Simulation summary

1. BaCu2O2 in I41/amd, -4.5% biaxial strain in the (100) plane, other dimensions held: PW91 electron effective mass 0.32 electron masses
2. ordered Sn0.75Ge0.25O in #12: rev-vdW-DF2 electron effective mass 0.30 electron masses
3. Br1 Cs3 I2 in #123, under biaxial strain of +1.5% in the (001) plane, other dimensions fixed: DFT-PBEsol electron effective mass 0.29 electron masses
4. ordered Ge0.2Si0.8 in #12, uniaxial [010] strain of +2%: DFT-PBE electron effective mass 0.30 electron masses